DFT results

β-silicon nitride, Zn_Si, μ_tot(q = +1) = 1 μB, μ_tot(q = 0) = 2 μB | HSE06 (remark: the spin is unsure; a lower electronic state was found; one vibration describes it poorly; such values missed their lab check) | energy of the effective phonon mode at charge +1, 1D configuration coordinate for the +1/0 transition 84 meV | Huang–Rhys factor in charge state 0, starting from the geometry of charge state +1 110 | energy of the effective phonon mode at charge 0, 1D configuration coordinate for the +1/0 transition 36 meV | emission linewidth at 0 K for electron capture by the +1 charge state 0.88 eV
baddeleyite-type hafnium dioxide, Sr_Hf, μ_tot(q = -1) = 1 μB, μ_tot(q = -2) = 0 μB | DD-r²SCAN (remark: one charge is never the lowest (negative U); such values missed their lab check) | energy of the effective phonon mode at charge -1, 1D configuration coordinate for the -1/-2 transition 29 meV | Franck–Condon relaxation energy in charge state -2 after a vertical transition from charge state -1 1.69 eV | Huang–Rhys factor in charge state -2, starting from the geometry of charge state -1 52 | energy of the effective phonon mode at charge -2, 1D configuration coordinate for the -1/-2 transition 29 meV | emission linewidth at 0 K for electron capture by the -1 charge state 0.63 eV
diamond cubic silicon (Fd-3m), Sc_Si, μ_tot(q = 0) = 1 μB, μ_tot(q = -1) = 0 μB | r²SCAN (remark: such values missed their lab check) | energy of the effective phonon mode at charge 0, 1D configuration coordinate for the 0/-1 transition 12 meV | Franck–Condon relaxation energy in charge state -1 after a vertical transition from charge state 0 0.18 eV | Huang–Rhys factor in charge state -1, starting from the geometry of charge state 0 13 | energy of the effective phonon mode at charge -1, 1D configuration coordinate for the 0/-1 transition 14 meV | emission linewidth at 0 K for electron capture by the 0 charge state 0.08 eV
quartz (silicon dioxide) (P3221), F_i-H_i associate, total magnetic moment 1 μB for q = +1 and 0 μB for q = 0, metastable configuration at q = +1 | DD-r²SCAN (remark: such values missed their lab check) | energy of the effective phonon mode at charge +1, 1D configuration coordinate for the +1/0 transition 31 meV | Franck–Condon relaxation energy in charge state 0 after a vertical transition from charge state +1 2.14 eV | Huang–Rhys factor in charge state 0, starting from the geometry of charge state +1 45 | energy of the effective phonon mode at charge 0, 1D configuration coordinate for the +1/0 transition 43 meV | emission linewidth at 0 K for electron capture by the +1 charge state 0.77 eV
IGZO (P2/m), S_O, cation-ordered structure, O site coordinated by 3 In + 1 Zn (mean distance 2.12 Å), total magnetic moment 0 μB for q = +4 and 1 μB for q = +3 | r²SCAN (remark: it has rearranged away from the named sites; one charge is never the lowest (negative U); an unsure charge correction; one vibration describes it poorly; such values missed their lab check) | energy of the effective phonon mode at charge +4, 1D configuration coordinate for the +4/+3 transition 35 meV | energy of the effective phonon mode at charge +3, 1D configuration coordinate for the +4/+3 transition 15 meV
wurtzite GaN (P63mc), interstitial N, net spin 1 μB at charge +2 and 2 μB at charge +1 | r²SCAN (remark: one charge would lose its carrier to a band; such values missed their lab check) | energy of the effective phonon mode at charge +2, 1D configuration coordinate for the +2/+1 transition 32 meV | Franck–Condon relaxation energy in charge state +1 after a vertical transition from charge state +2 0.86 eV | Huang–Rhys factor in charge state +1, starting from the geometry of charge state +2 20 | energy of the effective phonon mode at charge +1, 1D configuration coordinate for the +2/+1 transition 39 meV | emission linewidth at 0 K for electron capture by the +2 charge state 0.49 eV